Compound	Symmetry	Case	Functional	Remark	Result
Pb₂ZrHfO₆ (lead zirconium hafnium oxide)	P4/mmm	at the lattice parameters of Pb₂ZrTiO₆	revPBE	-	calculated E_gap 2.44 eV
bcc elemental iron	Im3̄m	biaxial ε∥ = +3%, (001) plane	WC	doubtful	average of the two in-plane principal stresses (tension taken as positive) 8.732 GPa